Calculations on the reaction Mo(CH2CHCH2)Cp(CO)2* → Mo(cyclo[CCHCHCHCH])(CH2CHCH2)(CO)2* + H* on Mo(321) precovered with 6.6 CO per nm² (simulation cell of 1.67 nm² in the surface plane) with harmonic transition-state theory on rev-vdW-DF2 (remark: this method missed its lab check on clean surfaces' barriers; the barrier may be far too high, as the path may not begin at the reactant's lowest pose; the barrier may be too low, as DFT didn't follow the whole path; any barrier to entering the layer is left out; may be too fast, as any rise to the separated fragments isn't counted) yield a base-10 logarithm of the reaction probability per incident gas molecule at 300 °C, if not blocked by the layer of 0.0. With r²SCAN+rVV10 with HSE06 band edges, we obtain for substitutional Te on the Se site in MgZnSe2 in P-4m2 (alloy with ordered site occupancies, growth conditions best suited to forming the defect, μ_Te − μ_Te(elemental) = 0 eV, μ_Se − μ_Se(elemental) = -0.59 eV) (remark: an unsure finite-size correction; not checked against measurements) a ΔEf(q = +3) with the Fermi energy at the VBM of 0.98 eV. With PBEsol (partly with r²SCAN force constants) + T-matrix and Boltzmann transport, we obtain for substitutional Ca on the C site in 3C-SiC (1E20 defects/cm3 of charge +2, Ca relaxes away from the ideal site, phonon scattering by carriers not included) (remark: the same calculation in r2SCAN missed its lab check on dopants that give free carriers; the defect's scattering is probably a little low; may not be converged in the phonon mesh; from a small supercell, whose images affect the defect strongly) a phonon thermal conductivity at 200 K of 237 W/m·K, a phonon thermal conductivity at 400 K of 133 W/m·K and a phonon thermal conductivity at 600 K of 97.2 W/m·K. Calculations on substitutional Hg on the Ti site in rutile TiO2 (overall spin moment 1 μB when the defect charge is +1, 0 μB when it is 0) with DD-r²SCAN (remark: one charge is never the lowest (negative U); depends on the cell's size; such values missed their lab check) yield an emission FWHM at 0 K for electron capture in charge state +1 of 0.51 eV. Calculations on [Bi(C2O4)2(H2O)3]- (solvent: water) (distorted pentagonal bipyramidal, singlet, ligand bound by 4 carboxyl O; ligand, in any protonation state: oxalate) with B3LYP-D4/C-PCM with no outer waters yield an O–H distance for the bond involving the most positive hydrogen atom of 0.971 Å, an E_ZPE of 319.6 kJ mol⁻¹ and a number of atoms directly bonded to the bismuth atom of 7. Calculations on GaAlAs2 (P-4m2) at a substitutional Te doping level of 1.4×10²¹/cm³ (6.25% of As positions) (chemically ordered alloy, periodic neutral impurities, r2SCAN lattice of the undoped host, spin-orbit coupling neglected) with r2SCAN (remark: the same calculation in HSE06 missed its lab check) yield a theoretical change in Eg on adding as many electrons to the undoped host in jellium of -0.006 eV. Calculations on a Zr atom (bonded to 6 O at 2.05 to 2.60 Å; 2.1 Å from the defect's centre; 1.6 Å into the amorphous ZrO2 from the interface) at an O vacancy (charge 0; 1.8 Å into the amorphous ZrO2 from the interface) in a stack of amorphous ZrO2 on amorphous Al2O3 with PBEsol ΔSCF on HSE06 geometries (remark: atoms' shifts narrowly missed their lab check; one small model of the interface) yield a Zr 3d binding energy shift relative to the average inside the defect-free amorphous ZrO2 of -0.96 eV, a ΔE_init(Zr 3d) relative to the mean binding energy inside defect-free a-ZrO2 of -0.19 eV and a final-state term in ΔEB(Zr 3d), taking the interior mean of the defect-free amorphous ZrO2 as zero of -0.77 eV. With r²SCAN+rVV10, we obtain for the etch step (*Si)2(*SiH)Si• + BCl3(g) → (*Si)2(*SiH)SiCl + BCl2(g) (the dangling bond taking Cl from BCl3) on Si(100)-(2×1):H with one H per dimer atom (periodic slab with a lateral area of 1.18 nm²) a ΔE_ZPE, adsorbed reactant to TS of -0.03 eV, a ZPE correction to the transition-state energy relative to the separated reactants of -0.03 eV, a zero-point energy correction to the adsorption energy prior to reaction of 0 eV and a change in zero-point energy from isolated reactants to isolated products of -0.04 eV. With r²SCAN ΔSCF on r²SCAN+rVV10 geometries, we obtain for a surface Hf atom (bonded to 5 O, and to O of the adsorbate; 1.9 Å below the adsorbate-free surface's top heavy atom) beside reacted H2O (split into OH (on Hf) and H (on O)) on bare, unpassivated amorphous HfO2 (surface concentration Γ = 0.84 nm⁻²) (remark: its lab check passed, but had no case like this; one small patch, and a learned potential made the glass; other products may be lower; less sure for a transition metal in a compound) a Hf 4f7/2 CLS relative to the substrate component of -0.10 eV, an initial-state part of BE(Hf 4f7/2) − BE(substrate Hf 4f7/2) of -0.26 eV and a final-state (screening) contribution to the Hf 4f7/2 binding energy shift from the substrate line of 0.16 eV. With HSE06 on r²SCAN+rVV10 geometries, we obtain for layered hexagonal phase of GaN containing zinc at 8.33% and zirconium at 8.33% of the cation sites, constrained to stay flat (epitaxially strained to the (0001) plane of the wurtzite phase at 0% biaxial strain, single Ga40Zn4Zr4N48 SQS) (remark: this method missed its lab check) a theoretical VBM–CBM gap (counting any defect levels) of 2.8 eV. Calculations on a Si dangling bond (backed by three Si, a centre of the Pb family) near the interface of SiO2 on Si(001) (model 3) (0.9 Å into the Si from interface 1, total charge 0, reaction: Si-H + NH3 → Si-NH2 + H2) with r2SCAN (remark: one path at one site in one model; not checked against measurements) yield an energy of the initial state with respect to a lone neutral passivated site and a free NH3 molecule of -0.05 eV, an energy of the activated complex (ref. charge-neutral passivated site alone and free NH3) of 1.29 eV and a final-state energy relative to the isolated neutral passivated site and gas-phase NH3 of 0.14 eV. Calculations on the elementary step CH3CH(CH3)OH* ⟶ CH3C(CH3)OH* + H* on a Rh(111) surface precovered with hexafluoroacetylacetonate at 1.3 nm⁻² (1.57 nm² cell, hfac: hexafluoroacetylacetonate) with RPBE//rev-vdW-DF2 yield an activation energy (Ea) relative to the adsorbed reactant state of 1.23 eV. Calculations on monoclinic (P21/c) Hf0.5Zr0.5O2 with Ga on 3.12% and Sc on 3.12% of cation sites and compensating vacancies on 1.56% of O sites (zero external stress, random alloy modelled by one Hf15Zr15GaScO63 SQS) with r²SCAN+rVV10 yield a mean BEC of Ga of 3.51 e, a mean BEC of Hf of 5.14 e, a mean BEC of Zr of 5.23 e, a mean BEC of Sc of 3.96 e and a mean BEC of O of -2.59 e. Calculations on a bilayer of MoSiGeN4 (N-Ge-N-Mo-N-Si-N from the bottom) on WSi2N4 in AbBcBbA BcCaCcB stacking (stacking listed bottom to top, anions in uppercase, layers strained to a common in-plane lattice constant) with r²SCAN+rVV10 (remark: not checked against measurements) yield a vertical distance between the nearest atomic planes of adjacent layers of 2.908 Å, a ΔV (top vacuum − bottom vacuum) of 704.3 mV, an interlayer shear mode (SM) frequency for rigid layers of 17.6 cm-1, an ω_LBM (rigid layers) of 30.1 cm-1 and a 2D electron density lost by the bottom layer to the top layer of -2.45 ×10¹² cm⁻². Calculations on the etch step (*Ge)GeH2Cl + HCl(g) → *GeH + GeH2Cl2(g) (HCl breaking the last Ge-Ge back bond) on H-terminated Ge(111) (one H per surface Ge atom) (periodic slab with a lateral area of 1.25 nm²) with HSE06-D3(BJ)//r²SCAN+rVV10 (remark: its k-points omit Γ, so the gap may be too wide) yield a theoretical E_gap (thin slab, incl. surface states, before reaction) of 1.82 eV, an E_HOMO − E_vac of the slab before reaction of -5.11 eV, a vacuum-referenced lowest unoccupied eigenvalue of the slab prior to the step of -3.29 eV, a theoretical band gap of the thin slab at the transition state, including surface states of 1.59 eV, a theoretical band gap Eg of the thin slab after reaction (surface states included, any gas-phase product removed) of 1.82 eV and an E_HOMO − E_vac of the slab (after the step, any gaseous product desorbed) of -4.87 eV. With r²SCAN+rVV10, we obtain for a freestanding Hf0.5Zr0.5O2 membrane with (111) faces and 5 cation layers, derived from the polar oIII polymorph (Pca2_1) ([001] polar axis, Hf and Zr on alternating atomic planes, HF adsorbed on both surfaces at 4 per 45 Å² each) (remark: not checked against measurements; some molecules are loosely bound and turn easily; sensitive to the arrangement of H) an E_vac(P+ face) − E_vac(P− face) of -2.48 eV and a ΔIP vs. bare film (bulk VBM reference, mean of both surfaces) of 0.33 eV. Calculations on the gas-phase ligand exchange NbBr5 + SiH2I2 → NbBr4I + SiH2BrI with ωB97M-V//ωB97X-D3(BJ) (remark: not checked against measurements) yield a ΔH_rxn at 298 K of -2.0 kJ mol⁻¹, a ΔrG(100 °C, 1 bar) of -7.0 kJ mol⁻¹, a ΔrG(200 °C, 1 bar) of -8.3 kJ mol⁻¹, a ΔrG(300 °C, 1 bar) of -9.5 kJ mol⁻¹ and a ΔrG(400 °C, 1 bar) of -10.8 kJ mol⁻¹. Calculations on the homogeneous gas reaction Zn(CH3)2 + Cl → Zn(CH2)(CH3) + HCl (abstraction by Cl) with ωB97M-V//ωB97X-D3(BJ) yield a ΔH_rxn at 298 K of -11.9 kJ mol⁻¹, a ΔrG(100 °C, 1 bar) of -22.9 kJ mol⁻¹, a ΔrG(200 °C, 1 bar) of -26.1 kJ mol⁻¹, a ΔrG(300 °C, 1 bar) of -29.3 kJ mol⁻¹ and a ΔrG(400 °C, 1 bar) of -32.5 kJ mol⁻¹. Calculations on a defect pair of substitutional Be on the Al site and a N-site vacancy in AlN (overall spin moment 0 μB when the defect charge is 0, 1 μB when it is -1) with DD-r²SCAN (remark: such values missed their lab check) yield a FWHM at 0 K of the luminescence from hole capture by a centre of charge -1 of 0.55 eV. With r2SCAN, we obtain for Br trapped at a vacancy of Si in Ni2Si in Pnma (remark: not checked against measurements; the whole cell distorts with the interstitial, so it may depend much on the cell's size; the small cell strains the interstitial, raising its energy) a common logarithm of the vacancy content per matrix atom that puts half of the Br in Br–vacancy complexes at 100 °C of -69.5, a common logarithm of the vacancy content per matrix atom that puts half of the Br in Br–vacancy complexes at 400 °C of -38.6 and a common logarithm of the vacancy content per matrix atom that puts half of the Br in Br–vacancy complexes at 800 °C of -24.2. Calculations on the reaction CHCHCHC* → CCHCHC* + H* on Al-terminated Ni2Al3(10-11) with harmonic transition-state theory on optB88-vdW//rev-vdW-DF2 (remark: the same calculation in rev-vdW-DF2 missed its lab check on barriers) yield a log10(kf/s⁻¹) at 200 °C of -2.8, a log10(kf/s⁻¹) at 300 °C of 0.1, a log10(kf/s⁻¹) at 400 °C of 2.1 and a log10 of the reverse rate coefficient in s⁻¹ per surface site at 300 °C, for unit coverages of the reacting species of 2.2. With r²SCAN+rVV10, we obtain for one Y atom on a free-standing octahedral (1T) HfSe2 monolayer missing one Se atom from the upper face and a nearest Se atom from the lower face (at the minimum-energy position) a distance of the atom from the monolayer mid-plane of 2.31 Å, an atoms-in-molecules (AIM) charge on Y of 1.23 e, a nearest-neighbor Y–Se distance of 2.71 Å and a nearest-neighbor Y–Hf distance of 3.18 Å. Calculations on an O atom (bonded to 1 In and 2 Ga at 1.97 to 2.11 Å) in amorphous indium-gallium oxide (1:2 In:Ga) (pristine, quenched model 3) with LAK on r²SCAN geometries (remark: such values missed their lab check; a learned potential made the glass) yield a C_Q (e²qQ/h) of ¹⁷O of 3.58 MHz. With HSE06 on r²SCAN geometries, we obtain for a Zn atom (bonded to 4 O; to 5 O without the defect; 3.65 Å from the defect) at an O vacancy (charge +2; the missing O was bonded to 1 In, 1 Ga and 1 Zn; nearest metals Zn at 2.7 Å, Zn at 2.7 Å, Ga at 2.8 Å, In at 3.1 Å and Ga at 3.6 Å) in amorphous In-Ga-Zn-O (In:Ga:Zn = 2:1:2) (remark: such values missed their lab check; a learned potential made the glass; includes a lasting rearrangement of the glass; the sign means little, as η is near 1) a ⁶⁷Zn quadrupolar coupling constant C_Q of 17.7 MHz. Calculations on wurtzite AlN with Mg on 25% of the cation sites and Zr on 25% of the cation sites, with the dopants confined to every second basal plane (stress-free, Al24Mg12Zr12N48 cell) with r²SCAN+rVV10 yield a mean BEC of Mg perpendicular to c of 1.89 e, a mean BEC of Mg along c of 1.97 e, a mean BEC of Al perpendicular to c of 2.61 e, a mean BEC of Al along c of 2.84 e, a mean BEC of Zr perpendicular to c of 3.99 e and a mean BEC of Zr along c of 3.93 e. Calculations on V_Si near the interface of HfO2-capped SiO2 on Si(001) (interface 1: upper (001) face of Si next to SiO2, distance into Si: 7.2 Å, site coordination: 4 Si) with HSE06 (remark: one site in one model; the defect moves or rebonds away from this site; this method missed its lab check) yield a thermodynamic transition level ε(-1/-2) relative to the Si valence band maximum of 0.95 eV, an energy from the -1/-2 defect level up to the conduction band minimum of silicon of 0.18 eV, a thermodynamic charge-state transition energy (-1/-2) measured from the valence band top of amorphous SiO2 of 4.92 eV, a depth of the (-1/-2) defect level below the conduction band edge of amorphous SiO2 of 2.55 eV, a thermodynamic charge-state transition energy (-1/-2) measured from the valence band top of amorphous HfO2 of 4.16 eV and a depth of the (-1/-2) defect level below the conduction band edge of amorphous HfO2 of 1.39 eV. With r²SCAN+rVV10, we obtain for the reaction As-As + HF → As-F + H-As of one molecule with one As-As bond in non-crystalline As2Se3 (at one 2.57 Å bond picked for a low product, with the attacked As bonded to 2 Se and 1 As, and the leaving As to 2 Se and 1 As at angles of 97° and 98° to the bond, before the molecule comes) (remark: a learned potential made the glass) a q_Bader(attacked As) of 0.33 e and a Bader charge on the leaving As atom of 0.36 e. Calculations on the aqueous cleavage of the Si-C bond of SiF3-CH2OH (a cluster model of a low-k film, as made or after a plasma) by acid hydrolysis with H3O⁺ (3 further explicit waters, etchant at 1 mol/L, associative path) with DLPNO-CCSD(T)/CBS//B3LYP-D4 plus ωB97M-V/SMD solvation (remark: this method missed its lab check; probably too high, as the hydronium must stay beside the bond) yield a ΔG(separated reactants → reactant complex) at 25 °C of 36.1 kJ mol⁻¹, a free energy of activation from the separated reactants to the first transition state at 25 °C (Si–O bond formation with 2 hydrogen transfers) of 74.5 kJ mol⁻¹, a ΔG of the adduct intermediate with respect to the separate reactants at 25 °C of 54.4 kJ mol⁻¹, a relative Gibbs free energy of transition state 2 vs. separated reactants, Si–O bond forming, Si–C bond breaking and H transfer, at 25 °C of 183.3 kJ mol⁻¹ and a Gibbs energy ΔG of the post-reactive complex relative to the reactants at infinite separation (25 °C) of -70.9 kJ mol⁻¹. With LAK on r²SCAN geometries, we obtain for an O atom (bonded to 2 Ga; 3.48 Å from the defect) at an O vacancy (charge +2; the missing O was bonded to 3 Ga; nearest metals Ga at 1.7 Å, Ga at 1.9 Å, Ga at 2.5 Å, Ga at 3.3 Å and Zn at 3.3 Å) in amorphous Ga-Zn oxide (Ga:Zn = 2:1) (remark: such values missed their lab check; a learned potential made the glass; includes a lasting rearrangement of the glass) a C_Q (e²qQ/h) of ¹⁷O of -5.24 MHz. With LAK on r²SCAN geometries, we obtain for a Zn atom (bonded to 4 O; to 5 O without the defect; 3.26 Å from the defect) at interstitial H (charge -1; as H on metal; nearest metals Zn at 1.7 Å, In at 1.8 Å, Zn at 2.7 Å, Zn at 2.8 Å and Zn at 3.0 Å) in amorphous In-Ga-Zn oxide (In:Ga:Zn = 2:1:3) (remark: such values missed their lab check; a learned potential made the glass; usually not the lowest form at this charge; includes a lasting rearrangement of the glass; the sign means little, as η is near 1) a ⁶⁷Zn quadrupolar coupling constant C_Q of 27.7 MHz. Calculations on an O atom (bonded to 2 In and 2 Zn; 3.16 Å from the defect) at interstitial H (charge -1; as H on metal; nearest metals Zn at 1.6 Å, In at 1.9 Å, Ga at 2.5 Å, Ga at 3.0 Å and Ga at 3.4 Å) in amorphous In-Ga-Zn-O (In:Ga:Zn = 1:1:2) with LAK on r²SCAN geometries (remark: such values missed their lab check; a learned potential made the glass; usually not the lowest form at this charge; includes a lasting rearrangement of the glass) yield a C_Q (e²qQ/h) of ¹⁷O of -2.66 MHz. With PBEsol on r²SCAN geometries, we obtain for an added W atom in a-SiN:H (H content 20 at.%) (averaged over the lowest-energy site in each cell) (remark: not checked against measurements; the glass is a bond-switching model; this method may prefer other sites) a (1+/2+) level relative to the valence band maximum of 0.48 eV.